Calculations on SnSiO4 (space group P21/c) with PBE yield a volume of 10 Å³/atom.
Calculations on lithium hafnate (space group C2/m) with MACE-MPA-0 (machine-learned potential) yield a volume of 10 Å³/atom.
With PET-OMat-S+D3(BJ) (machine-learned potential), we obtain for Ge3Si3N8 (space group Imm2) a volume of 9 Å³/atom.
Calculations on NaAuC2N2 (space group R-3) (pressurized to 2.5 GPa) with r2SCAN yield a volume of 16 Å³/atom.
Calculations on W3MoO12 (space group P4/mmm) (biaxially strained by +0.5% in the (001) plane) with PBEsol yield a volume of 14 Å³/atom.
Calculations on W3Mo (space group R-3m) with MACE-MPA-0 (machine-learned potential) yield a volume of 16 Å³/atom.
Calculations on Ge2Sb4SeTe7 (space group Cm) (-2.4% axial strain in the [010] direction) with rVV10 yield a volume of 32 Å³/atom.
With MACE-MPA-0 (machine-learned potential), we obtain for MnCoF4 (space group Cmm2) (-0.8% axial strain in the [010] direction) a volume of 13 Å³/atom.